Calculated properties

1. Ag2PdO2 (Immm), +2% biaxial strain in the (010) plane, other dimensions held: LDA calculated band gap Eg 0.00 eV
2. AuTa4 (Fmmm), biaxial ε∥ = +0.8%, (001) plane: optB88-vdW calculated band gap Eg 0.00 eV
3. FeMnNi2 (Pmmm): PBEsol (remark: doubtful) calculated band gap Eg 0.00 eV
4. NiP2U (P4/nmm): r2SCAN calculated band gap Eg 0.00 eV
5. CdGeRb2Se4 (I-4), under +3% shear between [100] and [001]: SOGGA11 calculated band gap Eg 2.33 eV
6. Ba2PtNi3 (R-3m), +1% uniaxial strain along [0001]: BEEF-vdW calculated band gap Eg 0.00 eV
7. HgPbSn2Te4 (P2/m): r2SCAN calculated band gap Eg 0.00 eV
8. AlPo2Tl (I4/mcm): HSE06 calculated band gap Eg 0.70 eV
9. LaPd2Zn2 (I4/mmm): HSE06 calculated band gap Eg 0.00 eV
10. Hf5P4 (I4/m): HSE06 calculated band gap Eg 0.00 eV
11. L12 CrPd3, biaxial ε∥ = +0.8%, (001) plane: HSE06 calculated band gap Eg 0.00 eV
12. NaAgSe (Cmme): DD-r²SCANH calculated band gap Eg 3.46 eV